orthorhombic DySBr in Pmmn, conduction electrons by HSE06 => S (600 K, doping 1e+18 cm⁻³) -696 uV/K, S (600 K, doping 1e+19 cm⁻³) -500 uV/K, S (600 K, doping 1e+20 cm⁻³) -312 uV/K, S (600 K, doping 1e+21 cm⁻³) -152 uV/K
monoclinic NaNbO2F2 in P21/c, conduction electrons by HSE06+SOC => S (600 K, doping 1e+18 cm⁻³) -784 uV/K, S (600 K, doping 1e+19 cm⁻³) -586 uV/K, S (600 K, doping 1e+20 cm⁻³) -387 uV/K, S (600 K, doping 1e+21 cm⁻³) -187 uV/K
cubic CaTa2O6, conduction electrons by HSE06+SOC => S (600 K, doping 1e+18 cm⁻³) -612 uV/K, S (600 K, doping 1e+19 cm⁻³) -415 uV/K, S (600 K, doping 1e+20 cm⁻³) -229 uV/K, S (600 K, doping 1e+21 cm⁻³) -92 uV/K
monoclinic Na2BeF4 in P21/c, conduction electrons by r2SCAN+SOC => S (600 K, doping 1e+18 cm⁻³) -523 uV/K, S (600 K, doping 1e+19 cm⁻³) -326 uV/K, S (600 K, doping 1e+20 cm⁻³) -145 uV/K
monoclinic RhBr3 in C2/m, conduction electrons by r2SCAN+SOC (remark: The undoped crystal's own electrons and holes change the coefficient by 10 μV/K or more up to 10¹⁸ per cm³ at 900 K, and the second set's often at heavier doping and lower temperature too. Those values hang on the gap, and on giving electrons and holes the same relaxation time. r2SCAN usually makes a gap too narrow. HSE06 gives these bands a gap of 2.49 eV) => S (600 K, doping 1e+18 cm⁻³) -765 uV/K, S (600 K, doping 1e+19 cm⁻³) -566 uV/K, S (600 K, doping 1e+20 cm⁻³) -371 uV/K, S (600 K, doping 1e+21 cm⁻³) -193 uV/K
trigonal SrMg2Sb2 in P-3m1, conduction electrons by HSE06+SOC => S (600 K, doping 1e+18 cm⁻³) -595 uV/K, S (600 K, doping 1e+19 cm⁻³) -397 uV/K, S (600 K, doping 1e+20 cm⁻³) -208 uV/K, S (600 K, doping 1e+21 cm⁻³) -62 uV/K
orthorhombic Ca5Te4S in Immm, hole transport by HSE06+SOC => S (600 K, doping 1e+18 cm⁻³) 488 uV/K, S (600 K, doping 1e+19 cm⁻³) 295 uV/K, S (600 K, doping 1e+20 cm⁻³) 137 uV/K, S (600 K, doping 1e+21 cm⁻³) 44 uV/K
rock-salt ZrC in Fm-3m, hole transport by r2SCAN+SOC (remark: The undoped crystal's own electrons and holes change the coefficient by 10 μV/K or more up to 10²¹ per cm³ at 300 K, up to 10²¹ at 600 K and up to 10²¹ at 900 K, and the second set's often at heavier doping and lower temperature too. Those values, of which some even have their sign reversed, hang on the overlap, and on giving electrons and holes the same relaxation time. r2SCAN can close a real gap. HSE06 gives these bands no gap) => S (600 K, doping 1e+18 cm⁻³) -14 uV/K, S (600 K, doping 1e+19 cm⁻³) -14 uV/K, S (600 K, doping 1e+20 cm⁻³) -13 uV/K, S (600 K, doping 1e+21 cm⁻³) 2 uV/K